Ge on Ga's site next to Sn on Ga's site in wurtzite GaN (P63mc) was studied in HSE06 hybrid DFT, where its binding energy E<sub>b</sub> ((Ge<sub>Ga</sub>-Sn<sub>Ga</sub>)<sup>2+</sup> from Ge<sub>Ga</sub><sup>+</sup> + Sn<sub>Ga</sub><sup>+</sup>, energy released on pairing) equals -0.46 eV.
Al on Ga's site next to N on O's site in InGaZnO4 (P2/m) (an ordered alloy) was studied in HSE06 hybrid DFT, where its binding energy E<sub>b</sub> (E<sub>F</sub> at midgap, energy released on pairing) equals -0.14 eV, its binding energy E<sub>b</sub> (E<sub>F</sub> at the CBM, energy released on pairing) equals -0.26 eV and its binding energy E<sub>b</sub> (neutral defects, energy released on pairing) equals -0.14 eV.
A N substitutional on O (NO) in monoclinic ordered Sr<sub>0.75</sub>Ca<sub>0.25</sub>HfO<sub>3</sub> (Pm) (site 2c at 0.71 0.29 0.69, in the growth that favours it most) was studied in r²SCAN with HSE06 band edges (remark: further charges may be stable), where its defect formation energy with E<sub>F</sub> halfway between the VBM and CBM equals 1.44 eV.
An Al substitutional on Ge (AlGe) in orthorhombic ordered Sn<sub>0.25</sub>Ge<sub>0.75</sub>O<sub>2</sub> (Immm) (site 4f at 0.25 0.5 0, in the growth that favours it most) was studied in r²SCAN with HSE06 band edges (remark: further charges may be stable), where its defect formation energy with E<sub>F</sub> halfway between the VBM and CBM equals 0.67 eV.
Within HSE06 hybrid DFT, the (100) surface of HgCdTe2 (P-4m2) (ending in half a plane of HgTe over CdTe, from the bulk band edges) is found to have an EA of 4.82 eV.
Within r²SCAN+U, the (110) surface of NaCo2Mo2O10H3 (C2/m) (ending in H over O, CoH (out of NaCoH) and O, from the bulk band edges) is found to have an ionization energy of 5.37 eV.
Within r²SCAN with HSE06 band edges, Mg on the Sr site (MgSr) in tetragonal SrMg<sub>3</sub>SiN<sub>4</sub> (I4<sub>1</sub>/a) is found to have a number of unpaired electrons in the 0 charge state of 0.00 and a number of unpaired electrons in the -1 charge state of 1.
Within r2SCAN meta-GGA, S as a dilute alloying solute in orthorhombic ErPdAs (Pnma) (remark: it replaces As; with a chemical potential of -0.84 eV for the replaced atom) is found to have an enthalpy of dissolution of the solute from its elemental form of -0.69 eV.
Ti on Hf's site next to Y on Hf's site in HfO2 (Pca21) was studied in r2SCAN meta-GGA, where its binding energy E<sub>b</sub> ((Ti<sub>Hf</sub>-Y<sub>Hf</sub>)<sup>0</sup> from Ti<sub>Hf</sub><sup>0</sup> + Y<sub>Hf</sub><sup>0</sup>, energy released on pairing) equals 0.23 eV, its binding energy E<sub>b</sub> ((Ti<sub>Hf</sub>-Y<sub>Hf</sub>)<sup>-</sup> from Ti<sub>Hf</sub><sup>0</sup> + Y<sub>Hf</sub><sup>-</sup>, energy released on pairing) equals 0.13 eV, its binding energy E<sub>b</sub> ((Ti<sub>Hf</sub>-Y<sub>Hf</sub>)<sup>2-</sup> from Ti<sub>Hf</sub><sup>-</sup> + Y<sub>Hf</sub><sup>-</sup>, energy released on pairing) equals -0.09 eV and its binding energy E<sub>b</sub> ((Ti<sub>Hf</sub>-Y<sub>Hf</sub>)<sup>3-</sup> from Ti<sub>Hf</sub><sup>2-</sup> + Y<sub>Hf</sub><sup>-</sup>, energy released on pairing) equals -0.30 eV.
As on Si's site next to As on Si's site in alpha-quartz SiO2 (P3221) was studied in r2SCAN meta-GGA (remark: the host may rearrange around As_Si–As_Si(0)), where its transition level (2+/0) above E<sub>v</sub> equals 1.92 eV.
monoclinic RuPS(001) surface (P2<sub>1</sub>/c) (top layer P, then S) was studied in r2SCAN meta-GGA, where its surface energy σ equals 1.15 J/m2.
The Si–Al complex (SiZr–AlZr) in m-zirconia was studied in PBE0 (remark: the host may rearrange around Al_Zr–Si_Zr(+1); the host may rearrange around Al_Zr–Si_Zr(+2)), where its double donor level (2+/+) above E<sub>v</sub> equals 0.78 eV.
Within r2SCAN meta-GGA, cubic PtSbSe(100) surface (P2<sub>1</sub>3) (top layer SbSe, then 2 Pt) is found to have a work function of 4.88 eV.
Within r2SCAN meta-GGA, orthorhombic AgB<sub>3</sub>O<sub>5</sub>(010) surface (Pna2<sub>1</sub>) (top layer BO, then O) is found to have a surface energy σ of 1.38 J/m2.
Within r2SCAN meta-GGA, monoclinic Ag<sub>2</sub>NiRhO<sub>4</sub> (P2/m) is found to have a m(Ni) of 1.21 μ_B and a m(Rh) of -0.17 μ_B.
Within r2SCAN meta-GGA, monoclinic Al<sub>3</sub>BN<sub>4</sub>(010) surface (Cm) (top layer Al<sub>3</sub>BN<sub>4</sub>, then Al<sub>3</sub>BN<sub>4</sub>) is found to have an outward displacement of the outermost B atoms relative to the slab centre of -0.46 Å.